DFT results

compound	space group	system	method	remark	result
gallium monoarsenide	F-43m, cubic	yttrium on a gallium site at an antiphase domain boundary lying on (110), after a lateral shift from the ideal structure, charge state 0	r2SCAN (VASP)	-	Bader charge of Y (on the site nearest the fault plane) 1.7 e; shortest Y-As distance (on the site nearest the fault plane) 2.684 Å; displacement of Y off its site (on the site nearest the fault plane) 1.03 Å; Bader charge of Y (far from the fault) 1.8 e; shortest Y-As distance (far from the fault) 2.714 Å; displacement of Y off its site (far from the fault) 0.02 Å
aqueous cleavage of the Si-N bond of Si(NH2)3-NHSiH3 (a cluster model of silicon nitride) by acetic acid	-	with 3 extra explicit water molecules and 1 M etchant, via an associative route	r2SCAN-D4/SMD//B3LYP-D4	this method missed its lab check; in ωB97M-V/SMD it lies below a neighboring minimum, so is no barrier from that side	Gibbs energy of the fourth transition state relative to the separated reactants (H transfer, 25 °C) 10.0 kJ/mol; Gibbs energy of the fifth transition state relative to the separated reactants (H transfer, 25 °C) 13.3 kJ/mol
amorphous In-Ga oxide (In:Ga = 2:1)	-	O atom (bonded to 2 In and 1 Ga; 3.57 Å from the defect) at interstitial H (charge +1; as a hydroxyl; nearest metals Ga at 2.4 Å, In at 2.4 Å, Ga at 2.6 Å, Ga at 2.6 Å and In at 2.8 Å)	LAK on r2SCAN geometries	such values missed their lab check; a learned potential made the glass; includes a lasting rearrangement of the glass	quadrupole coupling C_Q of ¹⁷O 4.60 MHz
a-In–Ga–Zn–O with cation ratio In:Ga:Zn = 1:2:1	-	Zn atom (bonded to 4 O; to 5 O without the defect; 2.59 Å from the defect) at an O vacancy holding one H (charge +1; as H on metal; the missing O was bonded to 1 In, 2 Ga and 1 Zn; nearest metals Ga at 1.8 Å, In at 2.0 Å, Ga at 2.5 Å, Zn at 2.6 Å and Ga at 3.7 Å)	LAK on r2SCAN geometries	such values missed their lab check; a learned potential made the glass; the sign means little, as η is near 1	quadrupole coupling C_Q of ⁶⁷Zn 14.3 MHz
Si(100)-2×1 fully covered by H–Si–Si–OH dimers with the same orientation along the row	-	inhibitor layer of (dimethylamino)trimethylsilane (bound by SiMe3(NMe2) + H* → SiC3H9* + C2H7N), supercell area of 1.18 nm²	r2SCAN+rVV10	this method missed its lab check on layers' densities and losses	reaction energy per added molecule (from 0 to 0.8 per nm²) -0.95 eV; reaction energy per added molecule (from 0.8 to 1.7 per nm²) -1.02 eV; reaction energy per added molecule (from 1.7 to 2.5 per nm²) -0.76 eV; reaction energy per added molecule (from 2.5 to 3.4 per nm²) -0.82 eV
perovskite CaTiO3 with 2 Y for Ca and 2 Al for Ti in 8 formula units	-	one quasi-random cell, stress-free, space group P1	r2SCAN+rVV10	not checked against measurements	share of O in the valence band edge 0.93; share of Ti in the conduction band edge 0.94
amorphous Al2O3 with 7.2 F per nm²	-	N atom (bonded to 2 H and N) of intact adsorbed N2H4, coverage 0.90 per nm²	r2SCAN on r2SCAN+rVV10 geometries	one small patch, and a learned potential made the glass; the surface is metastable, as it has a lower form	Bader charge of N (ground state) -0.77 e; Bader charge of N (with the core hole, counting its charge) -0.98 e; adsorbate's gain of Bader electrons with the core hole (which overstates the charge transfer) 0.09
porous carbon-doped oxide (SiCOH) with a methyl-to-silicon ratio of 2:3 (Si<sub>27</sub>C<sub>18</sub>O<sub>45</sub>H<sub>54</sub> supercell)	-	one Ar atom, at the bottleneck of one simulation cell, centered 2.81 Å from the nearest atom of the unperturbed glass, shortest guest–host contact Ar···H 2.88 Å	PBE0-D3(BJ) on r2SCAN+rVV10 geometries	not checked against measurements; the glass is a bond-switching model; the top is approximate, as no saddle converged	barrier to permeation (highest point of the easiest path through the glass, relative to the free gas) -0.10 eV; barrier to diffusion (highest point of the easiest path through the glass, relative to the lowest site) 0.08 eV
Rh	Fm-3m	free-standing 0.67 nm thick (110) film, 5 atomic layers, with 9.8 O atoms/nm² adsorbed in an ordered layer on the top face, 300 K, current along [001]	RPBE on rescaled r2SCAN geometries	not checked against measurements; functionals differ widely on its moments	ballistic conductance per width (Fermi level shifted by -0.2 eV) 8.27 G₀/nm; ballistic conductance per width (Fermi level shifted by -0.1 eV) 7.64 G₀/nm; ballistic conductance per width (Fermi level shifted by +0.1 eV) 7.96 G₀/nm; ballistic conductance per width (Fermi level shifted by +0.2 eV) 8.23 G₀/nm
gaseous Mo(CO)3(NH3)	-	name: amminetricarbonylmolybdenum	ωB97M-V//ωB97X-D3(BJ)	-	Mo 5s share of the extra electron's orbital in the relaxed anion 30 %; Mo 4d share of the extra electron's orbital in the relaxed anion 13 %; C 2p share of the extra electron's orbital in the relaxed anion 8 %; C 2s share of the extra electron's orbital in the relaxed anion 6 %; share of the extra electron's orbital in the relaxed anion that lies outside the free atoms' occupied shells 34 %; root-mean-square radius of the extra electron's orbital in the relaxed anion 3.0 Å
Si2N2O	Cmc21	vacancy of N next to interstitial H, charge -1, spin 1/2, about C1 symmetry, nucleus: Si with 1 H at 1.54 Å, 1 O at 1.66 Å and 2 N at 1.78 to 1.81 Å, with the most spin	DD-PBE0 on HSE06 geometries	this charge is never the stable one; the isotropic part lacks core polarization	isotropic ²⁹Si hyperfine coupling a -330 MHz; axial ²⁹Si hyperfine coupling b (A∥ = a + 2b) -24.6 MHz
the gas-phase dissociative electron attachment e⁻ + SnCl2(OEt) → SnCl(OEt)⁻ + Cl	-	-	PBE0-D3(BJ)//ωB97X-D3(BJ)	not checked against measurements	thermochemical threshold energy at 0 K 0.79 eV
amorphous InGaZnO<sub>4</sub>	-	O vacancy holding one H (charge 0; as H on metal; the missing O was bonded to 1 In, 1 Ga and 1 Zn; nearest metals Ga at 1.6 Å, In at 1.8 Å, Ga at 2.6 Å, Ga at 3.5 Å and Ga at 3.6 Å)	LAK on r2SCAN geometries	not checked against measurements; a learned potential made the glass; the structure isn't a minimum in HSE06; this form is never the stable one in HSE06	standard deviation of the whole ESR pattern from In, Ga and H hyperfine splittings 218.5 mT; standard deviation of the whole ESR pattern from In, Ga and H hyperfine splittings (without the nucleus that adds most) 11.9 mT; participation ratio of the spin (as a share of a cell of about 170 atoms) 0.047
a-In–Ga–Zn–O with cation ratio In:Ga:Zn = 2:1:2	-	O atom (bonded to 2 In and 2 Zn; 3.35 Å from the defect) at interstitial H (charge -1; as a hydroxyl; nearest metals Zn at 2.3 Å, Zn at 2.4 Å, In at 2.5 Å, In at 2.7 Å and In at 3.3 Å)	r²SCAN	such values missed their lab check; a learned potential made the glass; metals trap two of the electrons, and in HSE06 such forms are almost never as stable as charge +1; includes a lasting rearrangement of the glass; the sign means little, as η is near 1	quadrupole coupling C_Q of ¹⁷O -2.49 MHz; field-gradient asymmetry η 0.98
Al	Fm-3m	In on Al's site at the coherent twin boundary on (111), relative to its site in the bulk	RPBE on rescaled r2SCAN geometries (VASP)	not checked against measurements	site energy (0.0 Å from the fault's middle, in hexagonal stacking) -0.053 eV; site energy (2.3 Å from the fault's middle, in cubic stacking) -0.009 eV
elemental tantalum	Im-3m, cubic	W_Ta at the unstable stacking fault along the 1/2[1-11] slip path on (110)	r²SCAN	not checked against measurements	segregation energy (on the site nearest the fault plane, negative if bound) 0.219 eV; segregation energy (on the lowest site near the fault, negative if bound) -0.002 eV; change in the fault energy per 1% of sites (estimated for a dilute random solution) 10.9 mJ/m²